Calculated properties

Compound & Symmetry & Case & Functional & Remark & Result \\
\hline
TiN(111), with a full layer of O in the places of the next N, and H on one O in three & - & reaction O-H* + MoCp2H2 → O-MoH2(C5H5)* + CpH (MoCp2H2 = bis(cyclopentadienyl)dihydridomolybdenum), 0.93 nm² cell, gas at 10 Pa & transition-state theory on r2SCAN+rVV10 & this method missed its lab check on sticking probabilities; a higher saddle may lie on the way; a lower path may exist; with estimated vibrations & log10(A / s⁻¹) for the reaction from the adsorbed state at 250 °C 12.7; log k (base 10, k in s⁻¹) for the surface reaction from the adsorbed state at 250 °C -11.3 \\
otherwise clean GaAs(001)-β2(2×4) surface & - & reaction H2(g) + CH3* → H* + CH4(g) (exchange with a surface group; the molecule's H atom bonds to the surface group's C atom, and the rest of the molecule stays on the surface) at a surface Ga atom at the trench's edge, a neighbouring As bears H, 2.55 nm² cell & transition-state theory on r2SCAN+rVV10 & not checked against measurements & base-10 logarithm of the per-site rate (s⁻¹, per free site) of barrier crossing from the gas at 1 Torr and 400 °C -12.3; base-10 logarithm of the per-site rate (s⁻¹, per free site) of barrier crossing from the gas at 1 Torr and 550 °C -9.3; base-10 logarithm of the per-site rate (s⁻¹, per free site) of barrier crossing from the gas at 1 Torr and 700 °C -7.3 \\
beta-silicon nitride & - & Mg_Si–Mg_Si complex, charge -2, C1 symmetry, local vibrational mode: the highest of 2 found about its light atoms, mostly of atoms other than the defect's Mg & PBEsol at r2SCAN's lattice & the defect has a further local mode, which wasn't calculated; further local modes may be missing & vibrational frequency in the harmonic approximation 1235 cm-1 \\
gas-phase reaction C6H5NH2 + Si(OH)(OSiH3)3 → H2O + Si(OSiH3)3(NHC6H5) & - & second reactant: a molecular model of a lone silanol; surface modeled: silica & PW6B95-D3(BJ)//ωB97X-D3(BJ) & not checked against measurements & ΔH‡ (298 K, singlet path, vs. separated reactants) 110.3 kJ mol⁻¹ \\
gaseous P(vinyl)3 & - & name: trivinylphosphine & binary-encounter-Bethe (BEB) theory on Hartree-Fock orbitals with an ωB97M-V threshold & not checked against measurements & maximum of the total ionization cross section σ_ion(E) for electron collisions 17.9 Å²; incident electron energy at maximum ionization cross section 70 eV \\
α-titanium & - & titanium-vacancy-assisted migration of titanium-site silver, path: the lowest for long-range travel within one plane & r2SCAN meta-GGA & - & E_mig 0.84 eV \\
(10-10)-oriented GaN with one Ga–NH₂ bond per surface Ga and one N–H bond per surface N & - & etch step *Ga + *NH2 + HF(g) → *Ga-F + NH3(g) (HF turning NH2 into NH3), 0.99 nm² cell & RPBE//r2SCAN+rVV10 & not checked against measurements & reactant adsorption energy (negative if bound) -0.28 eV; E(separated products) − E(separated reactants) -1.08 eV; reaction energy before product desorption (relative to isolated reactants) -1.09 eV; desorption energy of the gas-phase product 0.01 eV \\
the reaction CH3N(CH3)CH2CHN(C)CH3* → CH3N(CH2)CH2CHN(C)CH3* + H* on Al/Co-terminated CoAl(110) & - & - & r2SCAN+rVV10//rev-vdW-DF2 & not checked against measurements; the slab's lower magnetic state isn't used & ΔE of reaction with adsorbates at infinite separation -0.53 eV \\
dissociation of ZrF₃ into ZrF₂ and F in the gas phase & - & - & B2GP-PLYP-D3(BJ)//ωB97X-D3(BJ) & not checked against measurements; a ground state's spin is unsure & D_0 6.93 eV \\
amorphous In-Ga-Zn oxide (In:Ga:Zn = 1:3:2) & - & O atom (bonded to 2 Ga and 1 Zn at 1.83 to 2.00 Å), defect-free, quenched sample 4 & LAK on r2SCAN geometries & such values missed their lab check; a learned potential made the glass & oxygen-17 quadrupolar coupling C_Q 5.24 MHz \\
Al/Sc-terminated Al₃Sc(111) with adsorbed CH₃C(C)CH & - & - & rev-vdW-DF2 & - & closest C(ads)–Al(surf) contact 2.05 Å; closest C(ads)–Sc(surf) contact 2.14 Å; largest C-C bond length inside the adsorbate 1.50 Å; longest C–H bond in the adsorbed species 1.12 Å \\
wurtzite AlN & P63mc & P on N's site, charge +3, spin 1/2, about C1 symmetry, nucleus: Al with 3 N at 1.82 to 1.87 Å and 1 P at 2.22 Å, 2.22 Å from the atom with the most spin & PBEsol on HSE06 geometries & a lower, rearranged state exists & ²⁷Al quadrupolar coupling constant 10.2 MHz; local spin population from Voronoi analysis 0.003 electrons \\
adsorbed CH₃CHC on Mo(321) & - & - & r2SCAN+rVV10//rev-vdW-DF2 & the same calculation in rev-vdW-DF2 missed its lab check & energy of formation from CH₄(g) and H₂(g) 1.70 eV \\
amorphous SiO₂ surface with an OH density of 4.1 nm⁻² & - & reaction O-[C5H13O2Si]* + Hf(MeCp)2Me(OMe) → O-Hf(MeCp)2(OMe)* + [C5H13O2Si]Me (Hf(MeCp)2Me(OMe) = methoxo(methyl)bis(methylcyclopentadienyl)hafnium) at a full inhibitor layer of trimethoxy(propyl)silane (bound by Si(nPr)(OMe)3 + H* → SiC5H13O2* + CH4O; 2.8 per nm²), less one molecule per cell,, 1.45 nm² cell & r2SCAN+rVV10 & not checked against measurements; one patch of a glass that a learned potential made; the separated products may be too high; the slab has a lower form & ΔE, separated reactants → separated products -0.52 eV \\
amorphous Al₂O₃ surface with an OH density of 7.2 nm⁻² & - & reaction AlMe3 → AlMe2* + Me* (AlMe3 = trimethylaluminium) at a full inhibitor layer of bis(dimethylamino)dimethylsilane (bound by SiMe2(NMe2)2 + H* → SiC4H12N* + C2H7N; 1.8 per nm²), 1.11 nm² cell, gas at 10 Pa & transition-state theory on rev-vdW-DF2//r2SCAN+rVV10 & not checked against measurements; from a constrained structure, not a true saddle; one patch of a glass that a learned potential made; the product can fall back, so it assumes a further step that takes 1 s; the slab has a lower form; the true top may be higher; with estimated vibrations & lg(r_net / s⁻¹) per site, competing pathways excluded, T = 150 °C -11.1; lg(r_net / s⁻¹) per site, competing pathways excluded, T = 250 °C -10.5; lg(r_net / s⁻¹) per site, competing pathways excluded, T = 350 °C -11.3 \\
the gas-phase abstraction TaCl5 + CH3 → TaCl4 + CH3Cl & - & - & ωB97X-D3(BJ) & - & net atomic charge of Ta in the first product by Hirshfeld partitioning 0.54 e; new C–Cl bond length in the second product 1.77 Å; Mayer bond order of the new C-Cl bond in the second product 0.97; C Hirshfeld charge (product 2) -0.08 e \\